Calculated properties

crystal	symmetry	theory	remark	formation energy [eV/atom]
Hf3MoN4	Pmn21	r²SCAN	-	-1.4
BiSbSe3	R3m	GGA-PBE	doubtful: it includes the strain energy of another functional's geometry	-0.3
K5NaSb2	P3m1	r²SCAN	-	-0.5
GaIn2Se3	P1	r2SCAN+D3(BJ)	-	-0.7